At the DD-RSH-CAM level, a potassium dopant on an aluminum site (K_{Al}) in ordered In0.5Al0.5P [P-4m2, no. 115] shows a transition level above valence band (-1/-2) of 1.16 eV and a transition level below conduction band (-1/-2) of 1.21 eV. According to optB88-vdW//rev-vdW-DF2, the reaction Mo((CH3)3CN)2(N(CH3)2)2* → Mo((CH3)3CN)(N(CH3)2)2* + (CH3)3CN* on Mo(321) precovered with 5.4 CH3 per nm² (1.67 nm² cell) (remark: the same calculation in rev-vdW-DF2 missed its lab check on clean surfaces' barriers; the barrier may be far too high, as the path may not begin at the reactant's lowest pose; the layer rearranges into a higher form than its reference, and a lower one may exist; the search may have missed a lower arrangement of the layer; no saddle was found on the path) has an energy of the proposed path's top relative to the gas-phase reactant of -1.11 eV. According to binary-encounter-Bethe (BEB) theory on G0W0 levels//ωB97X-D3(BJ), gaseous TeOBr2 (name: dibromooxotellurium) (remark: not checked against measurements) has an electron energy at the peak of the ionization cross section of 66 eV. At the r2SCAN molecular dynamics level, the recoil ejection of Si from the surface of α-cristobalite SiO2(101) at a coverage of 4.9 Cl/nm² (kick along the outward normal to the Si atom, which has 4 Si-O bonds to the surface and lies 3.37 Å below the highest atom, 1.63 nm² cell at 0 K, one trajectory after a recoil of 28.59 eV, the departing fragment being the kicked atoms with any ligands that hung on them, less any that have broken away) shows a magnetic moment within the departing fragment's atomic spheres (at 3.95 fs) of 0.00 μB, a magnetic moment within the departing fragment's atomic spheres (at 8.39 fs) of 0.15 μB, a magnetic moment within the departing fragment's atomic spheres (at 13.17 fs) of 0.33 μB, a magnetic moment within the departing fragment's atomic spheres (at 17.52 fs) of 0.28 μB, a magnetic moment within the departing fragment's atomic spheres (at 23.6 fs) of 0.17 μB and a magnetic moment within the departing fragment's atomic spheres (at 31.13 fs) of 0.08 μB. According to LC-ωPBE-D3(BJ)/SMD//B3LYP-D4, the aqueous cleavage of the Ge-O bond of Ge(OGeH3)(OH)2-OGeH3 (a cluster model of GeO2) by acid hydrolysis with H3O⁺ (3 further explicit waters, etchant at 1 mol/L, associative path) (remark: this method missed its lab check; the change with temperature is unreliable; probably too high, as the hydronium must stay beside the bond) has a log10 of the Eyring rate per bond in s⁻¹ (80 °C, 1 mol/L of etchant) of 3.3 and a log10 of the Eyring rate per bond in s⁻¹ (160 °C, 1 mol/L of etchant) of 3.0. According to r2SCAN+rVV10, a freestanding (101)-oriented tetragonal Hf0.5Zr0.5O2 (P42/nmc) thin film with a thickness of 6 cation layers (hkl for a, b, c = 3.6, 3.6, 5.2 Å, Hf and Zr on alternating planes, no adsorbates, 2 Sc_Hf and 1 V_O in each 45 Å² surface cell, dopants in cation layer 1) (remark: not checked against measurements; the doped film is only metastable; the k-mesh can miss a band edge) has an ionisation energy (face near the dopants) of 6.66 eV, an ionisation energy (far face) of 6.90 eV, an electron affinity (face near the dopants) of 2.52 eV, an electron affinity (far face) of 2.76 eV and a computed band gap (counting any surface states) of 4.1 eV. At the HSE06 (partly with r2SCAN force constants) + T-matrix and Boltzmann transport level, manganese in an interstitial position (Mn_{i}) in cubic GaAs (charge state +2, 5 unpaired electrons, free-carrier scattering neglected) (remark: the same calculation in r2SCAN missed its lab check on dopants that give free carriers; the defect's scattering is probably a little low; leaves out scattering by the defect's spin or reorientation) shows a lattice thermal conductivity at 300 K (1e17 defects/cm³) of 46.2 W/(m K), a lattice thermal conductivity at 300 K (1e18 defects/cm³) of 45.9 W/(m K), a lattice thermal conductivity at 300 K (1e19 defects/cm³) of 43.5 W/(m K), a lattice thermal conductivity at 300 K (1e20 defects/cm³) of 31.7 W/(m K) and a lattice thermal conductivity at 300 K (1e21 defects/cm³) of 14.8 W/(m K). According to HISS, Au on Ti's site in rutile TiO2 [P42/mnm] (net spin 0 μB at charge +1 and 1 μB at charge 0) (remark: one charge is never the lowest (negative U); depends on the cell's size; a lower state was found; this method missed its lab check) has a transition level above valence band (+1/0) of 2.17 eV and a transition level below conduction band (+1/0) of 1.98 eV.